{"compound": "orthorhombic GeS2", "space_group": "Fdd2", "system": "electrons", "method": "HSE06 + SOC", "thermoelectric power (TEP) at 900 K with doping of 1e+18 per cubic centimetre [μV/K]": -742, "thermoelectric power (TEP) at 900 K with doping of 1e+19 per cubic centimetre [μV/K]": -543, "thermoelectric power (TEP) at 900 K with doping of 1e+20 per cubic centimetre [μV/K]": -346, "thermoelectric power (TEP) at 900 K with doping of 1e+21 per cubic centimetre [μV/K]": -156}
{"compound": "monoclinic PtGeSe3", "space_group": "C2/m", "system": "electrons", "method": "HSE06 + SOC", "thermoelectric power (TEP) at 600 K with doping of 1e+18 per cubic centimetre [μV/K]": -459, "thermoelectric power (TEP) at 600 K with doping of 1e+19 per cubic centimetre [μV/K]": -265, "thermoelectric power (TEP) at 600 K with doping of 1e+20 per cubic centimetre [μV/K]": -108, "thermoelectric power (TEP) at 600 K with doping of 1e+21 per cubic centimetre [μV/K]": -73}
{"compound": "monoclinic AgMgNiF6", "space_group": "C2/c", "method": "r2SCAN+U and PBEsol+U", "static dielectric constant": 6.5}
{"compound": "rhombohedral Cu2MnCr3Se8", "space_group": "R-3m", "system": "at 600 K", "method": "r2SCAN", "remark": "metallic, and in good metals electrons carry most of the heat; the lattice part leaves out scattering by electrons, so may be too high", "a-axis κph within one 100 nm crystallite [W/mK]": 3.1, "intragrain lattice thermal conductivity along b for a grain size of 100 nm [W/mK]": 3.1, "κL ∥ c (within one 100 nm grain) [W/mK]": 2.9}